Computed values

According to PBEsol, Si: the Si(001) surface with 1 B, 1 P and 1 H added, and 1 Si removed, structure b841d4 has a total energy change from the initial state of -0.20 eV.